Calculated properties

Formula & Space group & System & Theory & Remark & Defect formation energy [eV] \\
\hline
hexagonal CuAl & #187 & neutral Cu monovacancy (V$_{\mathrm{Cu}}$), 36-atom simulation cell, Cu-rich chemical potentials & vdW-DF-C09 & doubtful: it includes the strain energy of another functional's geometry & 0.8 \\
GaNb$_2$C MAX phase & #194 & neutral C monovacancy (V$_{\mathrm{C}}$), supercell size: 32 atoms, reference: pure elements & r2SCAN & doubtful & 2.7 \\
Hf3ZrMoWN6 & R3 & neutral Mo vacancy, 48-atom cell, from the pure elements & r2SCAN & doubtful: the cell's symmetry or starting geometry may have kept it from a lower structure & -0.5 \\
orthorhombic NbScB$_2$ & #31 & neutral Nb monovacancy (V$_{\mathrm{Nb}}$), supercell size: 32 atoms, reference: pure elements & LDA & doubtful: it includes the strain energy of another functional's geometry & 5.0 \\
tetragonal Li$_4$NF & #88 & neutral F monovacancy (V$_{\mathrm{F}}$), supercell size: 24 atoms, reference: pure elements & SevenNet-l3i5 (machine-learned potential) & - & 6.2 \\
perovskite ScLaO$_3$ & - & neutral O monovacancy (V$_{\mathrm{O}}$) (5-fold site), supercell size: 40 atoms, reference: pure elements & PBEsol & - & 6.5 \\
monoclinic GaIn$_4$P$_2$Sb$_3$ & #8 & neutral H at an interstitial site (H$_{\mathrm{i}}$), supercell size: 30 atoms, reference: pure elements & PBE+D3(BJ) & doubtful: it includes the strain energy of another functional's geometry & 0.9 \\
tetragonal LiInO & #123 & neutral Li monovacancy (V$_{\mathrm{Li}}$), supercell size: 24 atoms, reference: pure elements & rev-vdW-DF2 & doubtful: it includes the strain energy of another functional's geometry & 3.1 \\
tetragonal SnInLa$_4$Ge$_4$ & #83 & neutral Ge monovacancy (V$_{\mathrm{Ge}}$), supercell size: 30 atoms, reference: pure elements & PBE & - & 1.4 \\
L12 Ni$_3$Mn & #221 & neutral N at an interstitial site (N$_{\mathrm{i}}$), 32-atom simulation cell, Mn-rich chemical potentials & SevenNet-0 (machine-learned potential) & - & 0.7 \\
orthorhombic ordered Mg$_{0.5}$Zn$_{0.5}$O & #65 & neutral Zn monovacancy (V$_{\mathrm{Zn}}$), supercell size: 32 atoms, reference: pure elements & SevenNet-0 (machine-learned potential) & - & 5.3 \\
rhombohedral VTa$_2$B$_6$ & #166 & neutral Ta-on-vanadium antisite defect (Ta$_{\mathrm{V}}$), supercell size: 36 atoms, reference: pure elements & PBE & - & 0.2 \\
monoclinic ordered Al$_{0.75}$Ga$_{0.25}$P & #8 & neutral P monovacancy (V$_{\mathrm{P}}$) (site 2 of 4), supercell size: 32 atoms, reference: pure elements & PBEsol & - & 3.7 \\
orthorhombic TiSiO$_4$ & #65 & neutral Si-on-Ti antisite defect (Si$_{\mathrm{Ti}}$), -2% biaxial strain in the (001) plane of the ordered structure, 24-atom supercell, referenced to the pure elements & r2SCAN & doubtful: it includes the strain energy of another functional's geometry & 1.8 \\
trigonal Hf$_2$SSe$_2$Te & #156 & neutral Se-on-Te antisite defect (Se$_{\mathrm{Te}}$), supercell size: 24 atoms, reference: pure elements & PET-OMat-S (machine-learned potential) & doubtful: it includes the strain energy of another functional's geometry & -0.9 \\
Ga3PAsSb & P3m1 & neutral Ga vacancy (next to 3 As and 1 Sb), 24-atom cell, from the pure elements & PBEsol+D3 & doubtful: it includes the strain energy of another functional's geometry & 2.8 \\
beta-GaS & - & neutral S monovacancy (V$_{\mathrm{S}}$), +1% biaxial (0001) strain, 32-atom supercell, Ga-rich conditions & PBE+D3(BJ) & - & 1.7 \\
rhombohedral SnMo$_6$S$_8$ & #148 & neutral Sn-on-Mo antisite defect (Sn$_{\mathrm{Mo}}$), supercell size: 30 atoms, reference: pure elements & PBE & - & 3.0 \\
trigonal GaIn$_3$Se$_3$S & #156 & neutral Se-on-S antisite defect (Se$_{\mathrm{S}}$), supercell size: 32 atoms, reference: pure elements & MACE-MPA-0+D3(BJ) (machine-learned potential) & - & 0.1 \\
WMoS2Te2 & P-6m2 & neutral Mo vacancy, 24-atom cell, from the pure elements & MACE-MPA-0 (machine-learned potential) & doubtful: it includes the strain energy of another functional's geometry & 1.9 \\
monoclinic Zn$_3$Cd$_4$BeTe$_8$ & #6 & neutral Cd monovacancy (V$_{\mathrm{Cd}}$) (site 4 of 4), supercell size: 32 atoms, reference: pure elements & PET-OMAD-S (machine-learned potential) & - & 1.9 \\
rhombohedral GeBiSbS$_4$ & #160 & neutral Ge-on-Bi antisite defect (Ge$_{\mathrm{Bi}}$), supercell size: 28 atoms, reference: pure elements & PET-OMAD-S (machine-learned potential) & doubtful: it includes the strain energy of another functional's geometry & 0.3 \\
monoclinic ordered Sn$_{0.5}$Si$_{0.5}$O$_2$ & #3 & neutral O monovacancy (V$_{\mathrm{O}}$) (site 1 of 6), supercell size: 36 atoms, reference: pure elements & SevenNet-0+D3(BJ) (machine-learned potential) & - & 4.3 \\
Mo2SSe3 & P3m1 & neutral F interstitial, 24-atom cell, from the pure elements & LDA & doubtful: it includes the strain energy of another functional's geometry & -0.8 \\